Crystal  System  Functional  Remark  Result
gaseous Ti(NHtBu)(OMe)3  name: (tert-butylamido)trimethoxotitanium  binary-encounter-Bethe (BEB) theory on Hartree-Fock orbitals with an ωB97M-V threshold  not checked against measurements  total electron-impact ionization cross section at 70 eV 28.2 Å²; total electron-impact ionization cross section at 100 eV 28.1 Å²; total electron-impact ionization cross section at 200 eV 23.1 Å²; total electron-impact ionization cross section at 500 eV 13.9 Å²; total electron-impact ionization cross section at 1000 eV 8.50 Å²
gaseous RuBr4  name: ruthenium tetrabromide  binary-encounter-Bethe (BEB) theory on G0W0 levels//ωB97X-D3(BJ)  not checked against measurements  total electron-impact ionization cross section at 70 eV 22.5 Å²; total electron-impact ionization cross section at 100 eV 21.2 Å²; total electron-impact ionization cross section at 200 eV 16.2 Å²; total electron-impact ionization cross section at 500 eV 9.21 Å²; total electron-impact ionization cross section at 1000 eV 5.51 Å²
gaseous RhH(OAc)2  name: bis(acetato)hydridorhodium  binary-encounter-Bethe (BEB) theory on G0W0 levels//ωB97X-D3(BJ)  not checked against measurements  total electron-impact ionization cross section at 70 eV 22.1 Å²; total electron-impact ionization cross section at 100 eV 22.2 Å²; total electron-impact ionization cross section at 200 eV 18.6 Å²; total electron-impact ionization cross section at 500 eV 11.4 Å²; total electron-impact ionization cross section at 1000 eV 7.05 Å²
gaseous CpH  name: cyclopentadiene  binary-encounter-Bethe (BEB) theory on G0W0 levels//ωB97X-D3(BJ)  not checked against measurements  total electron-impact ionization cross section at 70 eV 12.4 Å²; total electron-impact ionization cross section at 100 eV 12.0 Å²; total electron-impact ionization cross section at 200 eV 9.42 Å²; total electron-impact ionization cross section at 500 eV 5.48 Å²; total electron-impact ionization cross section at 1000 eV 3.31 Å²
gaseous GaMe2(SiCl3)  name: dimethyl(trichlorosilyl)gallium  binary-encounter-Bethe (BEB) theory on G0W0 levels//ωB97X-D3(BJ)  not checked against measurements  total electron-impact ionization cross section at 70 eV 22.8 Å²; total electron-impact ionization cross section at 100 eV 21.9 Å²; total electron-impact ionization cross section at 200 eV 17.1 Å²; total electron-impact ionization cross section at 500 eV 10.0 Å²; total electron-impact ionization cross section at 1000 eV 6.10 Å²
gaseous HfCp(OMe)3  name: (cyclopentadienyl)trimethoxohafnium  binary-encounter-Bethe (BEB) theory on G0W0 levels//ωB97X-D3(BJ)  not checked against measurements  total electron-impact ionization cross section at 70 eV 31.2 Å²; total electron-impact ionization cross section at 100 eV 30.7 Å²; total electron-impact ionization cross section at 200 eV 24.7 Å²; total electron-impact ionization cross section at 500 eV 14.7 Å²; total electron-impact ionization cross section at 1000 eV 8.96 Å²
gaseous SiMe3(iPr)  name: isopropyltrimethylsilane  binary-encounter-Bethe (BEB) theory on G0W0 levels//ωB97X-D3(BJ)  not checked against measurements  total electron-impact ionization cross section at 70 eV 22.3 Å²; total electron-impact ionization cross section at 100 eV 21.4 Å²; total electron-impact ionization cross section at 200 eV 16.6 Å²; total electron-impact ionization cross section at 500 eV 9.53 Å²; total electron-impact ionization cross section at 1000 eV 5.72 Å²
gaseous Ta(NtBu)Cl3  name: (tert-butylimido)trichlorotantalum  binary-encounter-Bethe (BEB) theory on G0W0 levels//ωB97X-D3(BJ)  not checked against measurements  total electron-impact ionization cross section at 70 eV 28.1 Å²; total electron-impact ionization cross section at 100 eV 27.1 Å²; total electron-impact ionization cross section at 200 eV 21.2 Å²; total electron-impact ionization cross section at 500 eV 12.3 Å²; total electron-impact ionization cross section at 1000 eV 7.42 Å²
gaseous WO2H  name: hydridodioxotungsten  binary-encounter-Bethe (BEB) theory on G0W0 levels//ωB97X-D3(BJ)  not checked against measurements  total electron-impact ionization cross section at 70 eV 8.21 Å²; total electron-impact ionization cross section at 100 eV 8.23 Å²; total electron-impact ionization cross section at 200 eV 6.88 Å²; total electron-impact ionization cross section at 500 eV 4.23 Å²; total electron-impact ionization cross section at 1000 eV 2.61 Å²
gaseous TiI2  name: titanium diiodide  binary-encounter-Bethe (BEB) theory on Hartree-Fock orbitals with an ωB97M-V threshold  not checked against measurements  total electron-impact ionization cross section at 70 eV 13.9 Å²
gaseous AlCl(OSiH3)  name: chloro(siloxo)aluminium  binary-encounter-Bethe (BEB) theory on G0W0 levels//ωB97X-D3(BJ)  not checked against measurements  total electron-impact ionization cross section at 70 eV 12.1 Å²; total electron-impact ionization cross section at 100 eV 11.5 Å²; total electron-impact ionization cross section at 200 eV 8.87 Å²; total electron-impact ionization cross section at 500 eV 5.07 Å²; total electron-impact ionization cross section at 1000 eV 3.04 Å²
gaseous PH(SiH3)  name: hydrido(silyl)phosphorus  binary-encounter-Bethe (BEB) theory on G0W0 levels//ωB97X-D3(BJ)  not checked against measurements  total electron-impact ionization cross section at 70 eV 8.99 Å²; total electron-impact ionization cross section at 100 eV 8.24 Å²; total electron-impact ionization cross section at 200 eV 5.99 Å²; total electron-impact ionization cross section at 500 eV 3.28 Å²; total electron-impact ionization cross section at 1000 eV 1.93 Å²
gaseous AsI2  name: arsenic diiodide  binary-encounter-Bethe (BEB) theory on G0W0 levels//ωB97X-D3(BJ)  not checked against measurements  total electron-impact ionization cross section at 70 eV 15.2 Å²; total electron-impact ionization cross section at 100 eV 13.7 Å²; total electron-impact ionization cross section at 200 eV 9.76 Å²; total electron-impact ionization cross section at 500 eV 5.27 Å²; total electron-impact ionization cross section at 1000 eV 3.09 Å²